Simulation summary

OFR2 run on tetragonal Zr4MoAl3 [I4/mmm] finished: electronic density of states near the Fermi level (within about 0.2 eV) = 0.544 states/eV per atom
PBEsol run on rhombohedral ordered Hg0.75Cd0.25S0.25Se0.75 [R3m] finished: electronic density of states near the Fermi level (within about 0.2 eV) = 0.445 states/eV per atom
MS1 run on cubic Mg3Y [Pm-3m] finished: electronic density of states near the Fermi level (within about 0.2 eV) = 0.755 states/eV per atom, Fermi velocity averaged over the Fermi surface = 5.208 10⁵ m/s, intraband plasma frequency ωp (isotropic average) = 5.035 eV, directionally averaged resistivity–mean free path product = 11.75 10⁻¹⁶ Ω m²
r²SCAN+SOC run on hexagonal MgV4AlC2 [P-6m2] finished: electronic density of states near the Fermi level (within about 0.2 eV) = 0.595 states/eV per atom